DFT results

At the DFT-HSE06 level, a (010) surface slab of SnRuSe (about 9 Å thick (on the ordered crystal's own axes), with Te for the outermost Se) shows a work function of 4.5 eV.
At the DFT-HSE06 level, the (110) surface of TaNb9 (space group P4/mmm) (6.9 Å film) shows a work function of 4.8 eV.
At the DFT (LDA) level, the cubic NiIrTiSc (110) surface (space group F$\bar{4}$3m) (10.9 Å film) shows a work function of 3.6 eV.
According to DFT (LDA), the orthorhombic NiTi$_3$ (001) surface (space group Cmcm) (8.2 Å film) has a work function of 3.9 eV.
According to r²SCAN+SOC, the cubic ZnAgYLa (110) surface (space group F$\bar{4}$3m) (15.5 Å film) has a work function of 3.2 eV.
At the TM level, the tetragonal Pt$_2$MnSc (100) surface (space group I4/mmm) (6.1 Å film) shows a work function of 4.1 eV.
At the DFT (LDA) level, the (100) surface of Ta4Mo3 (space group C2/m) (10.1 Å film) shows a work function of 3.9 eV.
At the HSE12 level, the monoclinic Ga$_2$AgSc$_8$ (110) surface (space group C2/m) (8.9 Å film) shows a work function of 3.3 eV.
According to optB86b-vdW, the tetragonal ordered W$_{0.5}$Mo$_{0.5}$Si (110) surface (space group P4mm) (11.2 Å film) has a work function of 4.7 eV.
At the DFT-HSE06 level, a (110) surface slab of HgGd (about 13 Å thick, with La for the outermost Gd) shows a work function of 3.0 eV.
According to DFT (LDA), a (100) film of WRh2Co (about 8 Å thick ({0001} on the underlying hexagonal axes)) has a work function of 5.3 eV.
At the r²SCAN+SOC level, the (001) surface of HfTi4N4 (space group I4/m) (4.2 Å film) shows a work function of 2.7 eV.
According to vdW-DF3-opt2, a (11$\bar{2}$0) surface slab of ordered Sc$_2$In$_{0.5}$Al$_{0.5}$ (about 7 Å thick, with Cd for the outermost Al) has a work function of 4.0 eV.
According to DFT-PBEsol, the rutile tungsten dioxide (101) surface (space group P4$_2$/mnm) (4.7 Å film) has a work function of 3.9 eV. Experiment gives WO2 (P21/c) a work function of 4.95 eV.
According to DFT-r2SCAN, the (100) surface of Pt7Ag4 (space group C2/m) (8.9 Å film) has a work function of 4.7 eV.
At the DFT-r2SCAN level, the (001) surface of RhPt8Pd2 (space group C2/m) (17.8 Å film) shows a work function of 5.0 eV.